Computed values

Crystal & Case & Method & Remark & Result \\
\hline
Hf(NEt2)4 adsorbed on bare β-Mo2N(001) & molecular adsorption, coverage 0.69 nm⁻² & r2SCAN+rVV10 & the surface is metastable, as it has a lower form & d_min(Hf_ads-Mo_surf) 2.96 Å; d_min(N_ads-Mo_surf) 2.29 Å; d_min(Hf_ads-N_surf) 2.22 Å; d_min(H_ads-Mo_surf) 2.12 Å; largest change in d(Hf–N) from the free to the adsorbed molecule 0.290 Å; largest change in d(C–N) from the free to the adsorbed molecule 0.037 Å \\
HfI4 adsorbed on bare Mo(110) & coverage 0.89 per nm², intact & rev-vdW-DF2 & partly dissociated, with a bond stretched by over 18% & d_min(Hf_ads-Mo_surf) 2.73 Å \\